Task: estimate the PBEsol result for ordered Y3Zn0.5Cd0.5N in Pmma (SL with (m, n) = (2, 2)).
Answer: density of states within about 0.4 eV of the Fermi energy 0.909 states/eV per atom

Task: estimate the PBEsol result for HfPdNiZn in F-43m.
Answer: density of states within about 0.4 eV of the Fermi energy 0.622 states/eV per atom

Task: estimate the r²SCAN result for ordered RuCoCuAl0.5Ga0.5 in P4mm (SL with (m, n) = (2, 2)).
Answer: density of states within about 0.4 eV of the Fermi energy 0.794 states/eV per atom, spin polarization near the Fermi level -57.66 % and largest atomic spin magnetic moment 1.453 μB

Task: estimate the SCAN result for MgPt2Si2 in Cmcm.
Answer: density of states within about 0.4 eV of the Fermi energy 0.239 states/eV per atom

Task: estimate the PBEsol result for VCrPt2 in P4/mmm (SL with (m, n) = (3, 3)).
Answer: density of states within about 0.4 eV of the Fermi energy 1.008 states/eV per atom, spin polarization near the Fermi level 16.23 % and largest atomic spin magnetic moment 0.816 μB

Task: estimate the MS0 result for CrFeNi8 in P4/m (SL with (m, n) = (1, 1)).
Answer: density of states within about 0.4 eV of the Fermi energy 0.882 states/eV per atom, spin polarization near the Fermi level -30.06 % and largest atomic spin magnetic moment 3.050 μB

Q: What does r²SCAN give for IrRhCo8 in P2/m (SL with (m, n) = (1, 1))?
A: The density of states within about 0.4 eV of the Fermi energy is 0.884 states/eV per atom, the spin polarization near the Fermi level is -62.06 % and the largest atomic spin magnetic moment is 1.956 μB.

Q: What does LDA give for Fe2Co4ZnSi in P4/mmm (SL with (m, n) = (1, 1))?
A: The density of states within about 0.4 eV of the Fermi energy is 0.719 states/eV per atom, the spin polarization near the Fermi level is -37.93 %, the shear modulus (VRH average) is 102.4 GPa, the Hill-averaged Young's modulus is 269.8 GPa, the largest atomic spin magnetic moment is 2.679 μB and the magnetocrystalline anisotropy energy (MAE, easy axis positive) is -0.002 meV per atom.

Q: What does HSE06 give for AgAuCu2Co2Sn2 in Pmmm (2 + 2 superlattice) (remark: doubtful: the cell isn't fully relaxed)?
A: The density of states within about 0.4 eV of the Fermi energy is 0.244 states/eV per atom, the spin polarization near the Fermi level is -12.34 % and the largest atomic spin magnetic moment is 2.093 μB.

Task: estimate the WC result for YLu in P-3m1 (SL with (m, n) = (2, 2)).
Answer: density of states within about 0.4 eV of the Fermi energy 1.633 states/eV per atom

Q: What does HSE06 give for LuScSe4 in P4mm (SL with (m, n) = (1, 1))?
A: The density of states within about 0.4 eV of the Fermi energy is 0.122 states/eV per atom.

Q: What does PBEsol give for Mg2Cd2CoCu3 in P4mm (SL with (m, n) = (1, 1))?
A: The density of states within about 0.4 eV of the Fermi energy is 0.498 states/eV per atom, the spin polarization near the Fermi level is -29.51 %, the largest atomic spin magnetic moment is 1.017 μB, the magnetocrystalline anisotropy energy (MAE, easy axis positive) is 0.013 meV per atom, the E_MCA/V (easy axis positive) is 0.140 MJ/m³ and the M_orb for the most magnetic atomic species is 0.114 μB.

Task: estimate the PBEsol result for Pt4Ag2InGa in P4/mmm (2 + 2 superlattice).
Answer: density of states within about 0.4 eV of the Fermi energy 0.283 states/eV per atom

Task: estimate the SOGGA11 result for Ca2PdIrIn in Pmmn (2 + 2 superlattice).
Answer: density of states within about 0.4 eV of the Fermi energy 0.458 states/eV per atom

Q: What does PBEsol give for Ca4Zn2Al in R-3m?
A: The density of states within about 0.4 eV of the Fermi energy is 0.671 states/eV per atom.

Q: What does v2-sregTM give for NiCu3 in I4/mmm?
A: The density of states within about 0.4 eV of the Fermi energy is 0.494 states/eV per atom.

Task: estimate the LDA (VWN) result for 1T-MnSe2 in P-3m1.
Answer: density of states within about 0.4 eV of the Fermi energy 0.641 states/eV per atom, spin polarization near the Fermi level -26.91 % and largest atomic spin magnetic moment 2.865 μB
Experimentally, MnSe2 (pyrite, Pa-3) has an ordered moment of 5 μB (for Mn).

Task: estimate the LDA result for Y3PAs2 in I4/mmm.
Answer: density of states within about 0.4 eV of the Fermi energy 0.127 states/eV per atom

Task: estimate the optB86b-vdW result for CrMnP2 in Pmn21.
Answer: density of states within about 0.4 eV of the Fermi energy 0.918 states/eV per atom, spin polarization near the Fermi level 6.77 % and largest atomic spin magnetic moment 0.720 μB

Q: What does PBEsol give for LaAuInGa2 in Imm2?
A: The density of states within about 0.4 eV of the Fermi energy is 0.309 states/eV per atom.

Q: What does r²SCAN give for Nb2RuPt3 in R-3m?
A: The density of states within about 0.4 eV of the Fermi energy is 1.137 states/eV per atom.

Q: What does M11-L give for ordered RhAl0.5Ga0.5 in Fm-3m (SL with (m, n) = (1, 1))?
A: The density of states within about 0.4 eV of the Fermi energy is 0.487 states/eV per atom.

Task: estimate the LDA result for Nb2S in P4/nmm.
Answer: density of states within about 0.4 eV of the Fermi energy 0.598 states/eV per atom

Task: estimate the HSE06 result for HfTi2AlN in Cmcm.
Answer: density of states within about 0.4 eV of the Fermi energy 0.379 states/eV per atom